Computed values

Task: estimate the r2SCAN+rVV10 result for the band of the Si-H stretch of SiH bonded to three Si (2 modes per cell) at the reacting site before the step SiH3* → SiH* + H2(g) (at two bonded surface atoms (Ge-SiH3 and Ge-H)) on Si(110) surface with all other sites capped by H (1.3 nm² cell).
Answer: lowest harmonic frequency in the band 2144 cm⁻¹, harmonic frequency ω of the band's highest-frequency mode 2159 cm⁻¹, harmonic wavenumber ν̃ probed by a surface-normal electric field 2156 cm⁻¹ and harmonic wavenumber for an electric field parallel to the surface 2151 cm⁻¹

Task: estimate the r2SCAN+rVV10 result for the band of the bend of OH bonded to Si (mixed with the Si-O stretch of OH bonded to Si; 3 modes per cell) at the reacting site after the step O-H* + HfCl4 → O-HfCl3* + HCl on α-cristobalite SiO₂(101) surface with 4.9 single silanol groups per nm² (1.6 nm² cell) (remark: such values missed their lab check in r2SCAN+rVV10; the product may have lower forms; less sure, as it couples to atoms that were held).
Answer: lowest harmonic frequency in the band 859 cm⁻¹, harmonic frequency ω of the band's highest-frequency mode 910 cm⁻¹, harmonic wavenumber ν̃ probed by a surface-normal electric field 889 cm⁻¹ and harmonic wavenumber for an electric field parallel to the surface 875 cm⁻¹